Calculated properties

PET-MAD-S 1.6+D3(BJ) (machine-learned potential) gives Mg2SnGeN4 [Pc] (+1.5% biaxial strain in the (100) plane) an energy relative to the unstrained cell of 4.971 meV/atom and a mean in-plane stress, positive in tension of 4.151 GPa.